Calculated properties

Crystal, Space group, System, Theory, Remark, Result, lab value
CoSiF₈, "P4̄3m, cubic", -, r2SCAN+U, -, ρ 2.49 g/cm^3; energy relative to competing phases 40 meV per atom, -
Ca₂MgSi₂O₇ (dicalcium magnesium disilicate), "P2₁/c, monoclinic", -, HSE06, -, formation energy -3.07 eV per atom, "Ca2MgSi2O7 (akermanite, P-421m): formation enthalpy = -3863 kJ/mol (298 K)"
radium barium chloride RaBa₂Cl₆, "P3̄m1, trigonal", -, r2SCAN0, -, computed smallest valence-to-conduction band separation at the same k-point 7.83 eV; ρ 3.91 g/cm^3; energy relative to competing phases 2 meV per atom, -
pyrite-type rhodium ditelluride, -, -, PBEsol, -, magnetization M 0.00 μB/atom, -
SrZn₂Ga₂ intermetallic, "I4/mmm, tetragonal", -, r²SCAN, -, average volume per atom 20.1 Å^3/atom, -
Cs₄CrSiP₄, "P1̄, triclinic", -, r2SCAN+rVV10, -, average volume per atom 32.3 Å^3/atom, -
Lu₂NbO₅(OH), "P1, triclinic", -, HSE06, -, computed smallest valence-to-conduction band separation at the same k-point 5.05 eV, -
cesium silver telluride CsAg₅Te₃, "P4₂/mnm, tetragonal", -, r2SCAN+rVV10, -, ρ 7.21 g/cm^3; energy relative to competing phases -4 meV per atom; cohesive energy Ec 3.03 eV per atom, -
Lu2MnS4, Fd-3m, -, PBEsol+DMFT at 600 K, -, proportion of states on the magnetic ions at that gap's poorer edge 1 %, -
Ti₃Nb₂BSb₃, "P6₃/mcm, hexagonal", -, r²SCAN, -, formation energy -0.49 eV per atom, -
calcium cobalt oxide Ca₄CoO₅, "R3̄m, rhombohedral", -, r2SCAN+rVV10, -, formation energy -2.81 eV per atom, -
CsSnBrCl₂ perovskite, "P4/mmm, tetragonal", -, HSEsol, -, average volume per atom 35.4 Å^3/atom, -
tin technetium oxide SnTcO₄, "I4₁md, tetragonal", -, r²SCAN, -, magnetization M 0.00 μB/atom, -
NaRuO2, C2/m, no spin, r²SCAN, -, formation energy -1.29 eV per atom, -
Li2ZnO2, P-42m, -, r2SCANh, -, formation energy -1.69 eV per atom, -
CdTiTeO₆, "P2₁, monoclinic", -, r²SCAN, -, computed bandgap 2.86 eV, -
Hf2Si2AsSe, P4/nmm, no spin, r²SCAN, -, average volume per atom 17.9 Å^3/atom, -
silicon-V, -, -, r2SCAN+rVV10, -, computed bandgap 0.00 eV, Si (Fd-3m): band gap = 1.14 eV (undoped)
K₃YF₆ (potassium hexafluoroyttrate), "Fm3̄m, cubic", -, r2SCAN+rVV10, -, computed bandgap 6.72 eV, -
TmOBr, "P4/nmm, tetragonal", -, r²SCAN, 4f moments left out, magnetization M 0.00 μB/atom, -
K₃N (potassium nitride), "P4/mmm, tetragonal", -, r2SCAN+rVV10, -, magnetization M 0.00 μB/atom, -
Ti3N4, C2/m, -, r²SCAN, -, magnetization M 0.00 μB/atom, -
cesium silver fluoride CsAg₂F₇, "C2/c, monoclinic", -, r²SCAN, -, F₂ release energy 1.29 eV per molecule; relative mass loss Δm/m0 for the first F₂ release step 2.0 %, -
lithium aluminum titanium oxide Li₃AlTiO₅, "Pna2₁, orthorhombic", -, r²SCAN, -, magnetization M 0.00 μB/atom, -